Simulation summary

TiNbO4 (space group P21/c) by r2SCAN+U → Ti-site V$_{zz}$ 3.87 ×10²¹ V/m², quadrupole asymmetry parameter for titanium 0.13, abs(C$_{Q}$) for Ti 23.1 MHz, highest nuclear quadrupole resonance frequency of titanium 4.94 MHz, Nb-site V$_{zz}$ -5.91 ×10²¹ V/m², quadrupole asymmetry parameter for niobium 0.52
O-phase Ti$_{2}$NbAl by r2SCAN meta-GGA → titanium 3d density of states at the Fermi energy per eV per titanium atom 0.80, niobium 4d density of states at the Fermi energy per eV per niobium atom 0.67, aluminum 3p density of states at the Fermi energy per eV per aluminum atom 0.35
Yb$_{2}$Sn$_{2}$O$_{7}$ (space group Fd$\bar{3}$m) by r2SCAN shifted to the HSE06 gap → static index of refraction (electronic only) 1.88, optical dielectric constant 3.55, index of refraction at 589 nm 1.91, Abbe number 45, direct-transition absorption onset at α = 1 × 10⁴ cm⁻¹ 4.20 eV, calculated energy difference ΔE (absorption onset minus band gap) 0.12 eV
EuAtBr (space group Pnma) by r2SCAN+rVV10 → unsigned on-site spin magnetic moment (Eu, w/ SOC) 6.90 μ_B, net spin moment with SOC 6.98 μB per formula unit